Computed values

* α-quartz silicon(IV) oxide, O-site Se, charge +1, spin 1/2, about C1 symmetry, nucleus: O with 2 Si at 1.59 to 1.64 Å, 3.0 Å from the atom with the most spin: DD-PBE0 on HSE06 geometries Fermi contact hyperfine coupling a_iso of ¹⁷O -2.27 MHz, A_dip(¹⁷O) (A∥ = A_iso + 2A_dip) -3.36 MHz, e²qQ/h for ¹⁷O -5.44 MHz, site spin magnetisation (Voronoi-cell integration) 0.019 electrons